At the HSE06 level, a phosphorus-on-antimony substitution (P$_\text{Sb}$) in ordered AlSb$_{0.125}$As$_{0.875}$ [F$\bar{4}$3m] (chemically ordered alloy) shows a r$_{min}$(P–Al), charge state q = 0 of 2.39 Å and a P displacement from the ideal lattice site, charge state 0 of 0.00 Å.